Computed values

When the recoil ejection of Al from the surface of clean NiAl(110) surface (kick along the outward normal to the Al atom, which has 6 Al-Ni and 4 Al-Al bonds to the surface and is outermost, 0.92 nm² cell at 0 K) is calculated with r²SCAN, the mean length of its Al-Ni bonds to the surface (before the kick) is 2.51 Å, the mean length of its Al-Al bonds to the surface (before the kick) is 2.88 Å, the Bader partial charge on the recoil aluminum atom before it is kicked is 1.45 e, the pre-recoil average Bader net charge of the aluminum atoms bonded to it is 1.68 e and the pre-recoil average Bader net charge of the nickel atoms bonded to it is -1.71 e.